Simulation summary

thermal ALD of RuSi on Ru/Si-terminated CsCl-type RuSi(110) from Ru(EtCp)2, then Si2H6, doses: 10 Pa for 2 s then 100 Pa for 10 s, with 5 s purges by a mean-field microkinetic model on r²SCAN+rVV10//rev-vdW-DF2 (worse than guessing on published processes) (remark: this model missed its lab check; growth from the precursor alone may be false; the model has no sink for the precursor's carbon, so any that stays limits growth; no growth of RuSi, with solid SiC favoured; that may be false, as this functional puts deposition too far uphill) → net growth per cycle of ruthenium at a deposition temperature of 400 °C 0.00 atoms/nm², net growth per cycle of silicon at a deposition temperature of 400 °C 0.00 atoms/nm²
Ru(tmm)(CO)3/HCOOH thermal ALD process for Ru on Ru(10-15), doses: 10 Pa for 2 s then 100 Pa for 10 s, with 5 s purges, tmm: trimethylenemethane by a mean-field microkinetic model on r²SCAN+rVV10//rev-vdW-DF2 (worse than guessing on published processes) (remark: this model missed its lab check; every site acts as a step edge in the model; the precursor already loosens a ligand as it lands; the model has no sink for the precursor's carbon, so any that stays limits growth; no growth of Ru, with solid C favoured; that may be false, as this functional puts deposition too far uphill; not yet steady) → net growth per cycle of ruthenium at a deposition temperature of 100 °C 0.00 atoms/nm², net growth per cycle of ruthenium at a deposition temperature of 200 °C 0.0091 atoms/nm²